Computed values

1. Pca2_1 Hf$_{0.5}$Zr$_{0.5}$O$_{2}$ (101) slab in vacuum (6 cation layers), spontaneous polarization along c, Hf/Zr/Hf/Zr plane sequence, 1 OH⁻/37 Å² added to the + face, 1 H⁺/37 Å² to the − face: r2SCAN+rVV10 (remark: not checked against measurements; sensitive to the arrangement of H; the k-mesh can miss a band edge) electron affinity (from the bulk band edge, polarization's positive face) 1.79 eV, electron affinity (from the bulk band edge, polarization's negative face) 1.75 eV
2. zinc blende indium(III) arsenide (F$\bar{4}$3m), S dopant on an As site, defect charge +1, concentration 1e20 cm⁻³, carrier-phonon scattering not included: PBEsol (partly with r2SCAN force constants) + T-matrix and Boltzmann transport (remark: the same calculation in r2SCAN missed its lab check on dopants that give free carriers; the defect's scattering is probably a little low; the host's gap nearly or wholly closes in this functional) reduction of the lattice thermal conductivity at 300 K 16 %, added thermal resistivity at 300 K 9.0 m K/kW
3. reaction Ta((CH3)3CN)(CH3NCH2)(N(CH3)2)2* → Ta((CH3)3CN)(N(CH3)2)2* + CH3NCH2* on Al-terminated Al3Ta(110): harmonic transition-state theory on RPBE//rev-vdW-DF2 (remark: the saddle has no imaginary mode on a rigid slab) log10 of the forward rate constant in s⁻¹ (200 °C) 4.8, log10 of the forward rate constant in s⁻¹ (300 °C) 6.5, log10 of the forward rate constant in s⁻¹ (400 °C) 7.6, log10 of the backward rate constant in s⁻¹ (300 °C, per site at unit coverages) 4.1
4. amorphous In-Ga-Zn-O (In:Ga:Zn = 4:2:3), Ga atom (bonded to 4 O; 3.26 Å from the defect) at an O vacancy (charge 0; the missing O was bonded to 2 In and 1 Ga; nearest metals Ga at 1.6 Å, In at 1.8 Å, In at 1.9 Å, In at 3.1 Å and Ga at 3.3 Å): r2SCAN meta-GGA (remark: such values missed their lab check; a learned potential made the glass) quadrupole coupling C_Q of ⁷¹Ga -15.4 MHz, field-gradient asymmetry η 0.89
5. gas-phase dissociative electron attachment e⁻ + Te(SiMe3)Cl → TeCl⁻ + SiMe3: ωB97M-V//ωB97X-D3(BJ) (remark: not checked against measurements) thermochemical threshold energy at 0 K 0.60 eV
6. the reaction CH3CCH* → CH2CCH* + H* on Si-terminated TaSi2(10-12): rev-vdW-DF2 (remark: not checked against measurements; the surface itself rearranges) reaction energy (each species adsorbed separately) 0.14 eV
7. gas-phase reaction Zr(NMe2)4(NHMe2) → Zr(NMe2)4 + HNMe2: a collision-limit estimate on r2SCAN-D4//PBE0-D3(BJ) (remark: not checked against measurements; at the collision or kT/h limit) log10 of an upper bound on the high-pressure rate constant in s⁻¹ (200 °C) 13.0
8. CH$_{3}$NH on Ni(111): optB88-vdW//rev-vdW-DF2 (remark: the same calculation in rev-vdW-DF2 missed its lab check) formation energy (against CH4(g), NH3(g) and H2(g)) 0.43 eV
9. bare Ru(0001) surface, reaction CoCp(CO)2 → Co(C5H5)(CO)* + CO* (CoCp(CO)2 = dicarbonyl(cyclopentadienyl)cobalt) at a full inhibitor layer of bis(dimethylamino)dimethylsilane (bound by SiMe2(NMe2)2 → SiC6H17N2* + ½ H2; 1.9 per nm²), less one molecule per cell,, 10 Pa gas pressure, 1.57 nm² cell: transition-state theory on rev-vdW-DF2//r2SCAN+rVV10 (remark: not checked against measurements; from a constrained structure, not a true saddle; with estimated vibrations) Arrhenius activation energy of the reaction from the adsorbed state (250 °C) 0.13 eV, log10 of the rate constant of the reaction from the adsorbed state in s⁻¹ (250 °C) 11.8, log10 of the reverse rate constant in s⁻¹ (250 °C) 7.5, log10 of the forward rate per site in s⁻¹, ignoring the reverse reaction (250 °C) 4.2
10. the gas-phase dissociation ZrS2 → ZrS + S: PBE0-D3(BJ)//ωB97X-D3(BJ) (remark: not checked against measurements; a ground state's spin is unsure) bond dissociation energy at 0 K 5.12 eV
11. gaseous Mo(dmae), name: (2-dimethylaminoethoxo)molybdenum: ωB97M-V//ωB97X-D3(BJ) change in the cation's energy on relaxing from the neutral's geometry -0.39 eV
12. amorphous Ta$_{4}$N$_{5}$ with one added Ir atom, initial guess: largest voids, structure relaxed, mean across sites: RPBE on r2SCAN geometries (remark: the same calculation in r2SCAN missed its lab check; a learned potential made the glass; the glass settled further at some sites; single hops understate the barrier to diffusion) barrier of the easiest single hop 1.29 eV, solution energy at the easiest hop's saddle (against bulk Ir) 2.30 eV
13. perovskite-phase SrTiO$_{3}$ with La occupying 4 of the Sr sites and Ga occupying 4 of the Ti sites in 8 formula units, one SQS supercell relaxed to zero stress, P1 symmetry, pseudocubic a ≤ b ≤ c: GGA-PBEsol (remark: the same calculation in r2SCAN+rVV10 missed its lab check; the cell is polar, so this may be a frozen ferroelectric's response; omits the quantum motion that keeps real SrTiO3 non-polar) soft-mode frequency along a 116 cm-1, soft-mode frequency along b 126 cm-1, soft-mode frequency along c 101 cm-1, soft-mode share of the ionic permittivity along a 0.17, soft-mode share of the ionic permittivity along b 0.12, soft-mode share of the ionic permittivity along c 0.12
14. amorphous In2O3, O atom (bonded to 3 In; 3.18 Å from the defect) at an O vacancy holding two H (charge +2; as one H on metal and a hydroxyl; the missing O was bonded to 4 In; nearest metals In at 2.0 Å, In at 2.1 Å, In at 2.7 Å, In at 2.8 Å and In at 3.8 Å): r2SCAN meta-GGA (remark: not checked against measurements; a learned potential made the glass; without the cell's charged background, about 0.2 eV higher per unit of positive charge; with the core hole its sign may differ) initial-state O 1s binding-energy shift (relative to its element's mean in the defect-free film) 0.19 eV, initial-state O 1s binding-energy shift (relative to the same atom without the defect) 0.06 eV
15. Al(CH3)Br adsorbed on Al-terminated γ-TiAl(110): optB88-vdW//rev-vdW-DF2 (remark: the same calculation in rev-vdW-DF2 missed its lab check) formation energy (against Al(s), HBr(g), CH4(g) and H2(g)) -1.93 eV
16. SrHfO$_{3}$ perovskite, (111) film at 0% biaxial strain, space group Pnma, pseudocubic axes a ≤ b ≤ c, single domain at 0 K and fixed strain: GGA-PBEsol (remark: not checked against measurements) permittivity between fields of ±1 MV/cm (normal to the film) 31.4, polarization induced by 1 MV/cm (normal to the film) 2.70 μC/cm², energy density stored at 1 MV/cm (normal to the film) 1.35 J/cm³
17. pristine W(110), Mo atom (in C5MoO5; bonded to 5 C, and to 4 W of the surface) of reacted Mo(CO)6 (split into C5MoO5 (on W) and CO (on W)), coverage = 0.88/nm2: RPBE ΔSCF on r2SCAN+rVV10 geometries (remark: not checked against measurements; other products may be lower; less sure for a transition metal in a compound) core-level Mo 3d5/2 binding-energy shift (relative to Mo bonded to 6 C in gaseous hexacarbonylmolybdenum, after adding the adsorbate-free surface's work function) -2.31 eV
18. zinc-blende GeSi (F-43m), C on Ge's site, ordered model, neutral: PBEsol (partly with r2SCAN force constants) + T-matrix and Boltzmann transport (remark: the same calculation in r2SCAN missed its lab check; the real, disordered material conducts heat much less well) lattice thermal conductivity at 300 K (1e17 defects/cm³) 109 W/(m K), lattice thermal conductivity at 300 K (1e18 defects/cm³) 108 W/(m K), lattice thermal conductivity at 300 K (1e19 defects/cm³) 99.2 W/(m K), lattice thermal conductivity at 300 K (1e20 defects/cm³) 65.4 W/(m K), lattice thermal conductivity at 300 K (1e21 defects/cm³) 27.2 W/(m K)
19. single gas-phase pair of neutral Kr and Nb atoms, lowest-energy electronic state found: scalar-relativistic r2SCAN energy of the next electron configuration found above the lowest (1.6 Å apart) 0.17 eV, energy of the next electron configuration found above the lowest (1.8 Å apart) 0.57 eV, energy of the next electron configuration found above the lowest (2 Å apart) 0.70 eV, energy of the next electron configuration found above the lowest (2.2 Å apart) 0.83 eV, energy of the next electron configuration found above the lowest (2.4 Å apart) 0.80 eV, energy of the next electron configuration found above the lowest (2.6 Å apart) 0.58 eV
20. diffusion of the Ni vacancy along the coincidence interface of NiAl(110) with Ta-terminated WC-type TaN(0001), matched at 13:20 surface cells, rotated by 16.1°, TaN strained by 1.5% and -0.6%: GGA-PBEsol (remark: the same calculation in r2SCAN missed its lab check; an idealized interface; may depend on the cell's width) migration barrier (along [001]) 2.37 eV, migration barrier (along [1-10]) 2.37 eV, migration barrier in the easiest direction minus the bulk's -0.27 eV, migration barrier in the easiest direction minus the bulk's, plus the segregation energy -0.71 eV
21. adsorbed RhCl(CO)$_{2}$ on Rh(111) with preadsorbed O at 9.9 atoms/nm², supercell area of 1.01 nm²: optB88-vdW//rev-vdW-DF2 (remark: the same calculation in rev-vdW-DF2 missed its lab check on clean surfaces; the layer rearranges into a higher form than its reference, and a lower one may exist; the search may have missed a lower arrangement of the layer) adsorption energy (negative if bound) -2.07 eV, change in adsorption energy from the clean surface (positive if weaker) 1.46 eV
22. perovskite-type CaTiO$_{3}$ co-doped on the Ti sublattice with 1 Mg and 2 Ta per 8 formula units, 0 K clamped monodomain response, lowest-energy atomic arrangement found, zero-stress geometry in P1, axes a$_{pc}$ ≤ b$_{pc}$ ≤ c$_{pc}$: GGA-PBEsol (remark: the same calculation in r2SCAN+rVV10 missed its lab check; seems to include a switch that may be irreversible; the cell is polar, so this may be a frozen ferroelectric's response; r2SCAN+rVV10 overestimates undoped CaTiO3's permittivity) permittivity between fields of ±1 MV/cm (along b) 132, polarization induced by 1 MV/cm (along b, in the stiffer sense) 9.39 μC/cm², energy density stored at 1 MV/cm (along b, in the stiffer sense) 3.94 J/cm³, polarization induced by 1 MV/cm (along b, in the softer sense) 13.88 μC/cm², energy density stored at 1 MV/cm (along b, in the softer sense) 4.01 J/cm³
23. NCO⁻ formation from WCl$_{5}$(NCO) by gas-phase DEA with loss of neutral WCl$_{5}$: ωB97M-V//ωB97X-D3(BJ) (remark: not checked against measurements; far from the other functionals) thermochemical threshold energy at 0 K -1.16 eV
24. Pca2_1 ZrO$_{2}$:Si with 6.25% Si on the cation sublattice and 3.12% uncompensated O vacancies on the O sublattice, zero pressure, one Zr$_{30}$Si$_{2}$O$_{62}$ SQS: GGA-PBEsol (remark: not checked against measurements) lattice constant a 5.250 Å, lattice constant b 5.030 Å, lattice constant c 5.038 Å
25. dissociation of Mo(NH$_{2}$)I$_{2}$* into MoI$_{2}$* and NH$_{2}$* on Mo/N-terminated β-Mo$_{2}$N(001): harmonic transition-state theory on r2SCAN+rVV10//rev-vdW-DF2 (remark: the same calculation in rev-vdW-DF2 missed its lab check on barriers; the program warned about an electronic state; the barrier may be far too high, as the path may not begin at the reactant's lowest pose) log10 of the forward rate constant in s⁻¹ (200 °C) 4.6, log10 of the forward rate constant in s⁻¹ (300 °C) 6.2, log10 of the forward rate constant in s⁻¹ (400 °C) 7.3, log10 of the backward rate constant in s⁻¹ (300 °C, per site at unit coverages) 9.5
26. aqueous cleavage of the Al-O bond of Al(OH)2(H2O)-OSi(OH)3 (a cluster model of a silicate of Al) by oxalic acid, 3 additional explicit waters, etchant concentration 1 mol/L, via initial coordination of the entering group to the metal: PBE0-D3(BJ)/SMD//B3LYP-D4 (remark: this method missed its lab check; includes the metal's uptake of water; the metal may hold too few waters; forms with a further bridge, which can be much lower, were left out) Gibbs energy of the reactant complex relative to the separated reactants (25 °C) -18.3 kJ/mol, Gibbs energy of the first transition state relative to the separated reactants (Al-O forms, 25 °C) 1.8 kJ/mol, Gibbs energy of the first intermediate relative to the separated reactants (with the bond whole and a new group other than water on the metal, 25 °C) -42.9 kJ/mol, Gibbs energy of the second transition state relative to the separated reactants (Al-O forms, 25 °C) -22.8 kJ/mol, Gibbs energy of the second intermediate relative to the separated reactants (with the bond whole and a new group other than water on the metal, 25 °C) -89.9 kJ/mol, Gibbs energy of the third transition state relative to the separated reactants (H transfer, 25 °C) -50.4 kJ/mol
27. 4H-carborundum, Cl–B complex ($\mathrm{Cl_{C}}$–$\mathrm{B_{C}}$), 4H polytype, charge +2, Cs symmetry, atom: the defect's B, with 4 Si as neighbours: r2SCAN meta-GGA single-atom (Einstein) wavenumber (stiffest axis, with all other atoms held) 890 cm-1, single-atom (Einstein) wavenumber (middle axis, with all other atoms held) 823 cm-1, single-atom (Einstein) wavenumber (softest axis, with all other atoms held) 730 cm-1
28. wurtzite gallium(III) nitride (P6$_{3}$mc), vacancy–Al complex ($\mathrm{Vac_{Ga}}$–$\mathrm{Al_{Ga}}$), charge -1, spin 1, about C1 symmetry, nucleus: Ga with 4 N at 1.92 to 1.96 Å, 1.92 Å from the atom with the most spin, the highest in isotropic coupling's size of 3 such: PBEsol on HSE06 geometries quadrupole coupling eQVzz/h of ⁶⁹Ga 11.1 MHz, net spin on the atom (in its Voronoi cell) -0.002 electrons
29. reaction cyclo[C(CH2CH3)CH2CH2CHCH]* → EtCpH* + H* on IrAl(110), EtCpH: 1-ethylcyclopentadiene: non-spin-polarized r2SCAN+rVV10//rev-vdW-DF2 (remark: the same calculation in rev-vdW-DF2 missed its lab check; these minima needn't be the lowest) forward barrier from the local minimum just before the transition state 0.431 eV, reverse barrier from the local minimum just after the transition state 0.050 eV
30. amorphous In-Ga-Zn-O (In:Ga:Zn = 1:1:4), Ga atom (bonded to 4 O; 3.70 Å from the defect) at an O vacancy holding one H (charge +1; as H on metal; the missing O was bonded to 1 In, 1 Ga and 1 Zn; nearest metals In at 1.8 Å, Zn at 2.5 Å, Ga at 2.6 Å, In at 3.2 Å and Zn at 3.4 Å): r2SCAN meta-GGA (remark: such values missed their lab check; a learned potential made the glass) quadrupole coupling C_Q of ⁷¹Ga 8.3 MHz, field-gradient asymmetry η 0.26
31. SiMe3F adsorbed on amorphous HfO2 with 6.7 OH per nm², molecular adsorbate, areal density 0.84 nm⁻²: r2SCAN+rVV10 (remark: one small patch, and a learned potential made the glass) deformation energy of the surface 0.11 eV, deformation energy of the adsorbate 0.08 eV, interaction energy of the deformed adsorbate and surface -1.08 eV, nonlocal dispersion term of the adsorption energy -0.42 eV
32. Si(nPr)Cl3 adsorbed on β-Si3N4(0001) with 6.0 F and 6.0 NH per nm², coverage 0.67 per nm², intact: r2SCAN+rVV10 net Bader charge on the adsorbate 0.03 e, vacuum level shift on adsorption -0.03 eV